DFT results

MoPt2SeS4Te (P1) / DFT (LDA) (remark: doubtful: it includes the strain energy of another functional's geometry) / energy of mixing from MoPt2Se5Te and MoPt2S5Te in the Cm structure: -5.733 meV/atom